First-principles data

| Formula | Symmetry | System | Theory | Remark | ΔHf [eV/atom] | measured |
|---|---|---|---|---|---|---|
| tetragonal Al2NiRh | P4/mmm | - | revPBE | doubtful: it includes the strain energy of another functional's geometry | -0.83 | - |
| rhombohedral GaAlO3 | R3c | - | DFT (LDA) | - | -2.81 | - |
| B2 AlFe | - | - | optB86b-vdW | doubtful: it includes the strain energy of another functional's geometry | -0.36 | formation enthalpy = -51.1 kJ/mol, or -0.265 eV/atom (298 K) |
| orthorhombic VTi2ZrHfN5 | Imm2 | - | DFT-PBE | doubtful: it includes the strain energy of another functional's geometry | -1.77 | - |
| monoclinic NbTa3S8 | C2/m | - | PBE+D3(BJ) | - | -1.14 | - |
| hexagonal TiMgB4 | P6/mmm | - | DFT-PBEsol | doubtful: it includes the strain energy of another functional's geometry | -0.60 | - |
| trigonal VGaC2 | P3m1 | - | SevenNet-l3i5 (machine-learned potential) | - | 0.39 | - |
| orthorhombic VMoS4 | Pmma | isolated sheet, 1-layer slab | DFT (LDA) | - | -1.04 | - |
| monoclinic BiSnSbTe4 | C2/m | - | DFT (LDA) | doubtful: it includes the strain energy of another functional's geometry | -0.18 | - |
| monoclinic In4B2P3As3 | Cm | - | WC | doubtful: it includes the strain energy of another functional's geometry | -0.02 | - |
| monoclinic Al3In2As4Sb | Cm | - | DFT-r2SCAN | - | -0.46 | - |
| orthorhombic GeSi3O8 | Immm | - | DFT-PBE | - | -2.35 | - |